Simulation summary

- gas-phase dissociative ionization e⁻ + SnCl3(OSiMe3) → SnCl2(OSiMe3) + Cl⁺ + 2 e⁻: PBE0-D3(BJ)//ωB97X-D3(BJ) (remark: not checked against measurements) thermochemical onset at 0 K 16.53 eV
- the gas-phase dissociative ionization e⁻ + MoBr → Mo + Br⁺ + 2 e⁻: B2GP-PLYP-D3(BJ)//ωB97X-D3(BJ) (remark: not checked against measurements; includes a large, rough spin-orbit shift) thermochemical onset at 0 K 14.99 eV
- gas-phase DEA pathway from AlH₂(NCO) to the fragment anion NCO⁻ and its neutral counterpart AlH₂: CCSD(T)//ωB97X-D3(BJ) (remark: not checked against measurements) thermochemical onset at 0 K 1.78 eV
- the gas-phase dissociative ionization e⁻ + SbH2Br → SbH2 + Br⁺ + 2 e⁻: ωB97M-V//ωB97X-D3(BJ) (remark: not checked against measurements) thermochemical onset at 0 K 14.31 eV
- gas-phase dissociative ionization e⁻ + GeCl4(NMe3) → GeCl4 + NMe3⁺ + 2 e⁻: r2SCAN-D4//ωB97X-D3(BJ) (remark: not checked against measurements) thermochemical onset at 0 K 7.70 eV
- dissociative (e,2e) reaction of gas-phase C₂HF leading to neutral C₂F and the H⁺ ion, parent molecule: fluoroacetylene: B2GP-PLYP-D3(BJ)//ωB97X-D3(BJ) (remark: this method's mean absolute error is over its lab check's limit) thermochemical onset at 0 K 19.33 eV
- WF₂Cl₂⁺ + Cl + 2e⁻ channel in electron ionization of gaseous WF₂Cl₃: r2SCAN-D4//ωB97X-D3(BJ) (remark: not checked against measurements) thermochemical onset at 0 K 11.60 eV
- gas-phase negative ion formation via e⁻ + GeH₂F → GeHF⁻ + H: B2GP-PLYP-D3(BJ)//ωB97X-D3(BJ) (remark: not checked against measurements) thermochemical onset at 0 K 0.91 eV
- reaction CrO₂Cl(g) + e⁻ → CrO₂⁺(g) + Cl⁻(g) + e⁻: ωB97M-V//ωB97X-D3(BJ) (remark: not checked against measurements; the double hybrid and the other functionals disagree) thermochemical onset at 0 K 9.75 eV
- the gas-phase dissociative ionization e⁻ + SiH(SH) → SiH⁺ + SH + 2 e⁻: r2SCAN-D4//ωB97X-D3(BJ) (remark: not checked against measurements) thermochemical onset at 0 K 12.01 eV
- dissociative (e,2e) reaction of gas-phase ZrCl₃Br leading to neutral ZrCl₃ and the Br⁺ ion: ωB97M-V//ωB97X-D3(BJ) (remark: not checked against measurements) thermochemical onset at 0 K 15.80 eV
- gas-phase dissociative electron attachment e⁻ + TiCpCl → TiCl + Cp⁻: ωB97M-V//ωB97X-D3(BJ) (remark: not checked against measurements) thermochemical onset at 0 K 2.81 eV
- the gas-phase dissociative ionization e⁻ + AlH(NH2)2 → AlH(NH2) + NH2⁺ + 2 e⁻: PBE0-D3(BJ)//ωB97X-D3(BJ) (remark: not checked against measurements) thermochemical onset at 0 K 15.48 eV
- the gas-phase dissociative electron attachment e⁻ + ZnCl(hmds) → Zn(hmds)⁻ + Cl, hmds: bis(trimethylsilyl)amido: PBE0-D3(BJ)//ωB97X-D3(BJ) (remark: not checked against measurements) thermochemical onset at 0 K 2.87 eV
- gas-phase dissociative electron attachment e⁻ + CoMe(CO) → CoMe⁻ + CO: ωB97M-V//ωB97X-D3(BJ) (remark: not checked against measurements; a ground state's spin is unsure) thermochemical onset at 0 K 0.69 eV
- the gas-phase dissociative electron attachment e⁻ + BMe2(NMe3) → BMe(NMe3) + CH3⁻: PBE0-D3(BJ)//ωB97X-D3(BJ) (remark: not checked against measurements) thermochemical onset at 0 K 3.94 eV
- the gas-phase ion-pair formation e⁻ + SeOBr2 → SeBr2⁺ + O⁻ + e⁻: B2GP-PLYP-D3(BJ)//ωB97X-D3(BJ) (remark: not checked against measurements) thermochemical onset at 0 K 11.04 eV
- electron-impact polar dissociation of WCl gas to Cl⁻ + W⁺: ωB97M-V//ωB97X-D3(BJ) (remark: not checked against measurements; includes a large, rough spin-orbit shift) thermochemical onset at 0 K 8.27 eV
- gas-phase dissociative electron attachment e⁻ + NiF(acac) → NiF + acac⁻, acac: acetylacetonato: r2SCAN-D4//ωB97X-D3(BJ) (remark: not checked against measurements; an electronic state is unsure) thermochemical onset at 0 K 1.83 eV
- the gas-phase dissociative ionization e⁻ + Si(SiMe3)Cl2 → Si(SiMe3)Cl + Cl⁺ + 2 e⁻: ωB97M-V//ωB97X-D3(BJ) (remark: not checked against measurements) thermochemical onset at 0 K 16.66 eV
- gas-phase dissociative ionization e⁻ + SnCl2(thf) → SnCl(thf) + Cl⁺ + 2 e⁻, thf: tetrahydrofuran: PBE0-D3(BJ)//ωB97X-D3(BJ) (remark: not checked against measurements) thermochemical onset at 0 K 17.07 eV
- dissociative (e,2e) reaction of gas-phase TaH₂F leading to neutral TaHF and the H⁺ ion: r2SCAN-D4//ωB97X-D3(BJ) (remark: not checked against measurements; a ground state's spin is unsure) thermochemical onset at 0 K 16.88 eV
- dissociative (e,2e) reaction of gas-phase GeH₃F leading to neutral GeH₃ and the F⁺ ion: CCSD(T)//ωB97X-D3(BJ) (remark: not checked against measurements) thermochemical onset at 0 K 22.71 eV
- the gas-phase dissociative ionization e⁻ + In(allyl)Me2 → InMe2⁺ + allyl + 2 e⁻: B2GP-PLYP-D3(BJ)//ωB97X-D3(BJ) (remark: not checked against measurements) thermochemical onset at 0 K 7.88 eV
- gas-phase dissociative electron attachment e⁻ + InMe3(NH3) → InMe2(NH3) + CH3⁻: B2GP-PLYP-D3(BJ)//ωB97X-D3(BJ) (remark: not checked against measurements) thermochemical onset at 0 K 2.82 eV
- gas-phase ion-pair formation e⁻ + MoO2Cl(OiPr) → MoO2Cl⁻ + OiPr⁺ (rearranged) + e⁻: PBE0-D3(BJ)//ωB97X-D3(BJ) (remark: not checked against measurements; a ground state's spin is unsure) thermochemical onset at 0 K 7.39 eV
- DEA reaction of an isolated W(PH₃) molecule yielding W⁻ and neutral PH₃: CCSD(T)//ωB97X-D3(BJ) (remark: not checked against measurements; includes a large, rough spin-orbit shift; a ground state's spin is unsure; the neutral has a lower form) thermochemical onset at 0 K -0.23 eV
- YF(g) + e⁻ → Y(g) + F⁻(g): r2SCAN-D4//ωB97X-D3(BJ) (remark: not checked against measurements; an atom's spin-orbit lowering may be too small) thermochemical onset at 0 K 3.34 eV
- electron-induced heterolytic dissociation Pt(CO)₂(PF₃) → Pt(CO)(PF₃)⁻ + CO⁺ in the gas phase: r2SCAN-D4//ωB97X-D3(BJ) (remark: not checked against measurements) thermochemical onset at 0 K 14.07 eV
- gas-phase ion-pair formation e⁻ + MoF5(NHtBu) → MoF5⁻ + NHtBu⁺ (rearranged) + e⁻: ωB97M-V//ωB97X-D3(BJ) (remark: not checked against measurements; far from the other functionals) thermochemical onset at 0 K 3.55 eV
- gas-phase dissociative electron attachment e⁻ + Ge(OH)(acac) → Ge(OH)⁻ + acac, acac: acetylacetonato: ωB97M-V//ωB97X-D3(BJ) (remark: not checked against measurements) thermochemical onset at 0 K 3.52 eV
- gas-phase dissociative ionization e⁻ + ZrMe(OMe) → Zr(OMe) + CH3⁺ + 2 e⁻: B2GP-PLYP-D3(BJ)//ωB97X-D3(BJ) (remark: not checked against measurements; a ground state's spin is unsure; spin-contaminated) thermochemical onset at 0 K 12.54 eV